{"formula": "SmMnO3", "sg": "Pnma", "xc": "r2SCAN+U", "remark": "4f moments left out", "net magnetic moment [μB per atom]": 0.80}
{"formula": "Ag3RhF6", "sg": "C2/m", "xc": "r2SCAN", "density [g/cm³]": 6.51, "energy above competing phases [meV/atom]": -28, "cohesive energy [eV/atom]": 3.39}
{"formula": "Lu3GeV7WO24", "sg": "P1", "xc": "HSE06", "theoretical least direct gap [eV]": 2.19, "density [g/cm³]": 6.03, "energy above competing phases [meV/atom]": 68}
{"formula": "Th2Ta2O9", "sg": "C2221", "xc": "r2SCAN", "bulk modulus [GPa]": 194}
{"formula": "Tl2Sr3Mn4O12", "sg": "C2/m", "xc": "r2SCAN", "largest atomic moment [μB]": 2.40, "magnetisation [T]": 0.00, "lead of parallel spins over the best other order [meV per magnetic atom]": -135}
{"formula": "Na2Cu(SO4)2(001) surface", "sg": "P-1", "xc": "r2SCAN+U+rVV10", "ionization potential [eV]": 6.78}
{"formula": "Lu7ScHf6N14", "sg": "R-3", "xc": "r2SCAN", "volume [Å³ per atom]": 12.3}
{"formula": "NaAuIn3Sn", "sg": "Cmcm", "xc": "r2SCAN", "volume [Å³ per atom]": 24.8}